Calculated properties

* monoclinic PtSe₃TaTe [Cm, #8], under biaxial strain of -2.4% in the (100) plane: HSE06+D3(BJ) computed bandgap energy 0.00 eV